First-principles data

PBEsol+SOC gives CrV3N4 in R-3m a highest atom-resolved orbital moment m_L in absolute value of 0.023 μB.
PBEsol+SOC gives PrNi5 in P6/mmm (+2.4% biaxial strain in the (0001) plane) a highest atom-resolved orbital moment m_L in absolute value of 1.424 μB.
r2SCAN+SOC gives L12 Pt3Co a highest atom-resolved orbital moment m_L in absolute value of 0.082 μB.